Computed values

NaCaClBr2 (space group Cmcm), neutral Na-on-Ca antisite, 30-atom cell
functional: HISS
calculated widest gap near the Fermi level: 5.595 eV
net spin moment of the cell: 1 μB
largest spin moment on one atom: 0.158 μB